Simulation summary

PET-MAD-S 1.6 (machine-learned potential) predicts that a neutral missing Sn atom (site 2 of 2) in Pb3CdSn2Te6 in Pm (24-atom cell, from the pure elements) has a formation energy of 0.88 eV.
LDA predicts that a neutral O interstitial defect in SnGe9 in Imm2 (30-atom cell, Ge-rich) (remark: doubtful: it includes the strain energy of another functional's geometry) has a formation energy of -1.93 eV.
LDA predicts that a neutral Al self-interstitial in In2GaAlP4 in P3m1 (32-atom cell, from the pure elements) (remark: doubtful: it includes the strain energy of another functional's geometry) has a formation energy of 1.94 eV.
PET-OMAD-S (machine-learned potential) gives a neutral missing Sn atom (site 2 of 2) in SnGe2Si2 in Imm2 (30-atom cell, from the pure elements) a formation energy of 2.22 eV.
r²SCAN+SOC predicts that a neutral missing Pt atom in WPt4Cu3 in C2/m (32-atom cell, from the pure elements) (remark: doubtful: it includes the strain energy of another functional's geometry) has a formation energy of 2.24 eV.
HSE06 gives a neutral Sn-on-Pb antisite (site 2 of 2) in Pb2CdSnS4 in Pmm2 (32-atom cell, from the pure elements) a formation energy of 0.47 eV.
PBEsol gives a neutral missing Nb atom (site 2 of 5) in Nb14WMn in P4/mmm (32-atom cell, from the pure elements) a formation energy of 2.41 eV.
MACE-MPA-0 (machine-learned potential) predicts that a neutral Mg vacancy (site 2 of 3) in Mg3Cd3S2Se4 in Cm (36-atom cell, from the pure elements) has a formation energy of 3.59 eV.
optPBE-vdW gives a neutral As vacancy in Nb4AsP3 in Pc (32-atom cell, from the pure elements) (remark: doubtful: it includes the strain energy of another functional's geometry) a formation energy of 3.35 eV.
MACE-MPA-0 (machine-learned potential) gives a neutral Mg vacancy (next to 5 Mg and 3 Pt) in Mg5Pt2 in P-1 (28-atom cell, Pt-rich) a formation energy of 0.45 eV.
HSE06 gives a neutral Cu-on-Al antisite in TiIrCuAl in F-43m (32-atom cell, from the pure elements) (remark: doubtful: it includes the strain energy of another functional's geometry) a formation energy of 1.83 eV.
PBEsol predicts that a neutral N-on-C antisite in Hf3C2N in P-3m1 (54-atom cell, from the pure elements) has a formation energy of -1.83 eV.
HSE06 gives a neutral missing Pd atom (site 3 of 3) in Pd5Sn in Cmmm (36-atom cell, Pd-rich) (remark: doubtful: it includes the strain energy of another functional's geometry) a formation energy of 1.35 eV.
PBEsol predicts that a neutral missing Al atom (site 2 of 3) in La2Au3Al4Ge in P-4m2 (30-atom cell, from the pure elements) has a formation energy of 2.29 eV.
HSE06 gives a neutral As self-interstitial in Ga6AlAsSb6 in R3m (42-atom cell, from the pure elements) (remark: doubtful: it includes the strain energy of another functional's geometry) a formation energy of 2.70 eV.
MACE-MPA-0 (machine-learned potential) predicts that a neutral Ag vacancy in TiAgAl2 in I-4m2 (36-atom cell, from the pure elements) has a formation energy of 1.30 eV.